Simulation summary

crystal; symmetry; case; method; remark; result; expt.
SiHClI2 → SiHClI + I (gas phase); -; -; ωB97M-V//ωB97X-D3(BJ); not checked against measurements; bond dissociation energy (BDE) at 0 K 3.02 eV; -
amorphous multicomponent oxide with In, Ga and Zn cations in a mole ratio of 2:2:1; -; O atom (neighbours Ga at 1.84 Å (which has 4 O), In at 2.20 Å (6 O), In at 2.32 Å (6 O), In at 2.40 Å (5 O)), pristine structure from quench run 3; r2SCAN ΔSCF; "not checked against measurements; a learned potential made the glass"; O 1s core-level binding energy shift relative to the O average in the defect-free film 0.15 eV; -
HfZrO4; Pc; Cu on Hf's site, polar orthorhombic phase, Hf and Zr in alternate (001) planes, charge 0, spin 3/2, about C1 symmetry, nucleus: O with 1 Cu at 2.01 Å, 1 Hf at 2.04 Å and 1 Zr at 2.16 Å, 2.01 Å from the atom with the most spin; HSE06; a lower, rearranged state exists; "¹⁷O A_iso -21.6 MHz; anisotropic part b of the ¹⁷O hyperfine interaction (A∥ = a_iso + 2b) -9.31 MHz; ¹⁷O NQCC -4.39 MHz; EFG asymmetry (V_xx − V_yy)/V_zz 0.49; ∫(ρ↑ − ρ↓) dV over the atom's Voronoi cell 0.202 electrons; s-orbital spin population in the atom's PAW sphere 0.009 electrons"; -
GeO2 glass; -; reaction Ge-O + H2O → Ge-OH + H-O of one molecule with one Ge-O bond, scission of a representative 1.75 Å bond, with 4 O around the attacked germanium and 2 Ge subtending 122° at the leaving oxygen; rev-vdW-DF2 on r2SCAN+rVV10 geometries; "the same calculation in r2SCAN+rVV10 missed its lab check on reaction energies; a learned potential made the glass; the attacked bond doesn't fully break"; energy of the product minus that of the free molecule plus the empty glass 0.24 eV; -
Ga–Bi pair (neutral atoms, isolated); -; lowest state identified, spin-unrestricted SCF; scalar-relativistic r2SCAN; -; "total spin squared ⟨S²⟩ at an interatomic distance of 0.35 Å 2.01; total spin squared ⟨S²⟩ at an interatomic distance of 0.4 Å 1.00; total spin squared ⟨S²⟩ at an interatomic distance of 0.45 Å 1.05; total spin squared ⟨S²⟩ at an interatomic distance of 0.5 Å 1.02; total spin squared ⟨S²⟩ at an interatomic distance of 0.6 Å 2.01; total spin squared ⟨S²⟩ at an interatomic distance of 0.7 Å 2.00"; -
hydroxylated (-111) face of monoclinic-phase ZrO2 bearing 4.5 bridging OH groups per square nanometer; -; Cl atom (bonded to Zr of the surface) of reacted Cl2 (split into Cl (on Zr) and ClHO (with OH from the slab, on Zr)), adsorbate coverage of 0.75 per nm²; PBEsol ΔSCF on r2SCAN+rVV10 geometries; "its lab check passed, but had no case like this; other products may be lower"; Cl 2p3/2 binding energy (referenced to the vacuum level of the adsorbate-free surface, calibrated to one measured line) 202.69 eV; -
Mo; Im-3m, No. 229; freestanding (100) thin film (t = 3 nm), 19 monolayers, 300 K, transport along [001], projected onto atomic spheres; r2SCAN; -; "G_layer/G_total (ballistic, layer 1 from the top) 13.5 %; G_layer/G_total (ballistic, layer 2 from the top) 3.2 %; G_layer/G_total (ballistic, layer 3 from the top) 5.6 %; G_layer/G_total (ballistic, layer 4 from the top) 3.4 %; G_layer/G_total (ballistic, layer 5 from the top) 4.7 %; G_layer/G_total (ballistic, layer 6 from the top) 3.9 %"; -
Zn_Hf defect near the interface between amorphous HfO2 and the amorphous InGaZn4O7 beneath it; -; layer: amorphous HfO2, distance from interface 1: 1.0 Å, bonded atoms: 5 O; r2SCAN; "one site in one model; shallow levels aren't counted"; "energetically favored charge state with the Fermi level at the top of the valence band of amorphous InGaZn4O7 2 e; thermodynamically stable charge state for E_F at the a-InGaZn4O7 CBM -2 e"; -
a 4-atom Mg cluster on monolayer WSe2; -; lowest form found, unreacted with the surface; r2SCAN+rVV10; "this method missed its lab check; the program warned about an electronic state"; adatom detachment energy (one atom, final state an isolated adatom) 0.49 eV; -
H2O/2OH defect from one additional water molecule in amorphous In-Ga-Zn-O (cation composition 2:1:1); -; at a site beside a void where it rests at charge 0 as two hydroxyls, with O bonded to Zn at 2.07 Å, In at 2.16 Å, In at 2.55 Å, and O bonded to Zn at 1.99 Å, In at 2.10 Å; DD-PBE0; "a learned potential made the glass; not checked against measurements, and a related check on crystals missed; one site in one model; includes a lasting rearrangement of the glass"; energy of the dissociated state (two OH groups) relative to the molecular state -0.70 eV; -
(0001) surface of fluorinated α-Al2O3, 15.3 F atoms/nm²; -; "ligand transfer F* + AlCl(CH3)2 → Cl* + AlF(CH3)2, which hands Cl to a top Al atom (originally bonded to 3 O and 3 F; already with 1 Cl in place of as many F), surface unit cell of 1.37 nm²"; r2SCAN+rVV10; -; "ZPE(TS) − ZPE(adsorbed state) 0.01 eV; ZPE correction to E_TS (referenced to separated reactants) 0.05 eV; ZPE correction to the adsorption energy before reaction 0.03 eV"; -
Σ33 (225)[1-10] symmetric tilt grain boundary in fcc Al; -; -; r2SCAN; "a lower structure may exist; may depend on the cell's size"; nearest-neighbor Al-Al distance (shortest) 2.65 Å; -
zinc-blende SiGe; -; silicon-site boron paired with a silicon vacancy defect, an ordered alloy, charge 0, spin 1/2, about Cs symmetry, nucleus: Si with 4 Ge at 2.41 Å, 6.1 Å from the atom with the most spin; r2SCAN on HSE06 geometries; the isotropic part lacks core polarization; "isotropic hyperfine interaction with the ²⁹Si nucleus -11.5 MHz; ²⁹Si anisotropic hyperfine parameter b (with A∥ = a + 2b) -1.77 MHz"; -
Ti_Mo with adjacent adsorbed H in monolayer 2H-MoS2 without substrate; -; -; r2SCAN+rVV10; -; thermodynamically stable charge state with the Fermi level at mid-gap -1 e; -
hydroxylated MgO(111), with 13.1 bridging OH per nm²; -; band of the antisymmetric Mo-O stretch of O bonded to Mo (one mode per cell) at the reacting site after the step O-H* + MoO2Cl2 → O-MoO2Cl* + HCl, 0.9 nm² supercell; rev-vdW-DF2; "such values missed their lab check in r2SCAN+rVV10; the product may have lower forms"; harmonic normal-mode frequency 921 cm⁻¹; -
0.25 ML O(fcc)/Ir(111)-(2×2); -; "C atom (in C5H4N; bonded to H and 2 C; one of 3 alike) of reacted pyridine (split into C5H4N (on Ir and O) and H (on Ir)), adsorbate coverage of 0.98 per nm²"; RPBE ΔSCF on r2SCAN+rVV10 geometries; "not checked against measurements; other products may be lower"; core-level C 1s binding-energy shift (relative to C bonded to H and 2 C in gaseous pyridine, 1.39 and 1.39 Å from its heavy neighbours, after adding the adsorbate-free surface's work function) -1.22 eV; -
pristine Ru(0001); -; "reaction Ru(chd)(CO)3 → Ru(chd)(CO)2* + CO* (Ru(chd)(CO)3 = tricarbonyl(1,3-cyclohexadiene)ruthenium) at a full inhibitor layer of butanal (bound by butanal → C4H7O* + ½ H2; 3.8 per nm²), 1.57 nm² surface unit cell"; rev-vdW-DF2//r2SCAN+rVV10; "not checked against measurements; a product has no bond to the surface, and might desorb"; energy of the adsorbed products relative to the separated reactants -0.68 eV; -
Si dangling-bond defect backed by Ge, O and Si, one each, near the interface of HfO2/SiO2 on Si0.75Ge0.25(001) strained to Si; -; 0.6 Å into the Si0.75Ge0.25 from interface 1, the upper (001) face of Si0.75Ge0.25 against SiO2, total charge 0, reaction: Si-H + H2O → Si-OH + H2; HISS; "one path at one site in one model; the products have a lower arrangement; not checked against measurements"; product-state energy referenced to the isolated neutral passivated defect and gaseous H2O 0.33 eV; -
H-free a-SiO_xC_y with 9 at.% C (cell composition Si42C10O64); -; one NH3 molecule, single-cell bottleneck in a ring containing 9 silicon and 9 oxygen atoms, center-to-nearest-atom distance 2.38 Å in the pristine glass, closest approach 2.22 Å between H and O, evaluated at the transition state; r2SCAN+rVV10; "the glass is a bond-switching model; for the intact gas, which may also react with the glass"; "net Bader charge on the molecule 0.01 e; longest molecular bond length 1.016 Å; maximum host-atom displacement 0.32 Å; strain energy E_strain of the host glass 0.22 eV"; -
Cu; Fm-3m, No. 225; neutral monovacancy; PBEsol on rescaled r2SCAN geometries; not checked against measurements; ΔE_f 1.25 eV; Cu (Fm-3m): vacancy formation energy = 1.17 eV (formation entropy assumed 1.5k, dilatometry and X-ray diffraction)
MoSe2 (4 layers, AbA BcB CaC BcB from bottom to top); -; site letters run upward through the stack, cations lowercase and anions uppercase; rev-vdW-DF2; not checked against measurements; "difference in mean electrostatic potential at the atomic sites (layer 2 minus layer 1, counted from the bottom) -43.6 mV; difference in mean electrostatic potential at the atomic sites (layer 3 minus layer 2, counted from the bottom) -52.1 mV; difference in mean electrostatic potential at the atomic sites (layer 4 minus layer 3, counted from the bottom) 40.7 mV"; -
amorphous multicomponent oxide with In, Ga and Zn cations in a mole ratio of 3:1:2; -; "O atom (bonded to 2 In and 1 Zn; 3.41 Å from the defect) at an O vacancy holding one H (charge +1; as H on metal; the missing O was bonded to 2 In, 1 Ga and 1 Zn; nearest metals Zn at 2.0 Å, In at 2.1 Å, Ga at 2.3 Å, In at 2.5 Å and Zn at 3.2 Å)"; r2SCAN; "not checked against measurements; a learned potential made the glass; without the cell's charged background, about 0.2 eV higher per unit of positive charge; with the core hole its sign may differ"; "initial-state O 1s core-level shift (CLS) from the mean O binding energy in the defect-free film -0.40 eV; O 1s binding energy shift in the initial-state approximation, relative to the same atom without the defect 0.10 eV"; -
clean NiAl(110) slab; -; C atom (bonded to 2 H, C and S) of intact adsorbed BuSH, adsorbate coverage of 1.08 per nm²; r2SCAN ΔSCF on r2SCAN+rVV10 geometries; not checked against measurements; "core-level C 1s binding-energy shift (relative to C bonded to 2 H, C and S in gaseous BuSH, after adding the adsorbate-free surface's work function) -1.21 eV; initial-state part of the C 1s shift (relative to C bonded to 2 H, C and S in gaseous BuSH, after adding the adsorbate-free surface's work function) 1.24 eV; final-state (screening) part of the C 1s shift (relative to C bonded to 2 H, C and S in gaseous BuSH, after adding the adsorbate-free surface's work function) -2.45 eV"; -
Nb(110) with 0.8 F per nm² on its terrace; -; etch step *NbOF2 + *F → NbOF3(g) (the Nb is an adatom, and takes F from the terrace), 1.23 nm² cell; RPBE//r2SCAN+rVV10; not checked against measurements; "product desorption energy 1.23 eV; desorption energy of the gaseous product from its lowest adsorbed form found 1.65 eV"; -
zinc-blende InAs; -; indium-site germanium, charge state +1, free-carrier scattering neglected; HSE06 (partly with r2SCAN force constants) + T-matrix and Boltzmann transport; "the same calculation in r2SCAN missed its lab check on dopants that give free carriers; the defect's scattering is probably a little low"; "defect concentration for a 10% reduction in lattice thermal conductivity at 300 K 3.6e+19 cm⁻³; defect concentration for a 50% reduction in lattice thermal conductivity at 300 K 6.7e+20 cm⁻³"; -
vacuum-separated HfO2 (101) slab containing 5 cation planes and constructed from the tetragonal structure (space group P42/nmc); -; indexed with a = 3.6 Å, b = 3.6 Å, c = 5.2 Å, coverage of 4 HF per 45 Å² on each surface; r2SCAN+rVV10; "the same calculation in HSE06 missed its lab check; it may have no barrier to the lower form; sensitive to the arrangement of H; only metastable; the k-mesh can miss a band edge"; "ionisation energy I from bulk E_v at the face with higher E_vac 6.66 eV; E_vac − E_VBM(bulk) on the side with the lower vacuum level 6.61 eV"; -
pristine Co(0001); -; "reaction Ru(tmm)(CO)3 → C7H5O3Ru* + H* (by C-H scission; Ru(tmm)(CO)3 = tricarbonyl(trimethylenemethane)ruthenium) at a full inhibitor layer of ethanol (bound by EtOH → C2H5O* + ½ H2; 5.4 per nm²), less one molecule per cell,, 1.47 nm² surface unit cell"; rev-vdW-DF2//r2SCAN+rVV10; "not checked against measurements; the inhibitors move aside, over an unknown barrier; the reference layer relaxed to a lower form"; energy of the adsorbed products relative to the separated reactants 0.23 eV; -
reaction TaH(Cp)* → TaH* + (Cp)* on Si-terminated TaSi2(10-12); -; -; harmonic transition-state theory on RPBE//rev-vdW-DF2; -; "log10 of the forward rate constant in s⁻¹ at 200 °C -18.4; log10 of the forward rate constant in s⁻¹ at 300 °C -12.9; log10 of the forward rate constant in s⁻¹ at 400 °C -9.0"; -
bare W(110) surface; -; N atom (bonded to 2 C and Hf) of intact adsorbed Hf(NMe2)4, adsorbate coverage of 0.88 per nm²; PBEsol ΔSCF on r2SCAN+rVV10 geometries; "its lab check passed, but had no case like this; at best metastable, as a reacted form is lower; the hole is probably overscreened in this small cell; a charge-transfer final state, so the main line may lie higher"; binding energy of the N 1s photoemission line (zero at the Fermi level, calibrated using one measured line) 398.37 eV; -
cubic AlP; -; phosphorus-site carbon, charge state -1, free-carrier scattering neglected, defect concentration 1 × 10²⁰ cm⁻³; HSE06 (partly with r2SCAN force constants) + T-matrix and Boltzmann transport; "the same calculation in r2SCAN missed its lab check on dopants that give free carriers; the defect's scattering is probably a little low"; "lattice thermal conductivity (LTC) at T = 200 K 113 W/m-K; lattice thermal conductivity (LTC) at T = 400 K 53.3 W/m-K; lattice thermal conductivity (LTC) at T = 600 K 35.5 W/m-K"; -
monoclinic (P21/c) HfO2 with Sr on 3.12% of the cation sites and compensating vacancies on 1.56% of the O sites; -; stress-free, one quasi-random Hf31SrO63 cell; LDA; not checked against measurements; mean electronic dielectric constant 4.93; -
OH/H-terminated Si(100)-(2×1) (one of each per dimer, all OH on the same side of the dimer row); -; "reaction BuSH → SBu* + H* (by S-H scission, opening one of the surface's Si-Si bonds; BuSH = butanethiol), 1.18 nm² periodic slab, gas held at 10 Pa"; transition-state theory on optB88-vdW//r2SCAN+rVV10; "r2SCAN+rVV10 missed its lab check on sticking probabilities; with estimated vibrations"; decadic logarithm of the rate coefficient in s⁻¹ for reaction out of the adsorbed state at 250 °C -3.4; -